First-principles data

Task: estimate the DFT-LDA result for Hf2ZnAl (P4/mmm).
Answer: enthalpy of formation -0.30 eV/atom

Task: estimate the r2SCAN meta-GGA result for TiNbRh6In4 (Cmmm).
Answer: electronic density of states near the Fermi level (within about 0.4 eV) 0.631 states/eV per atom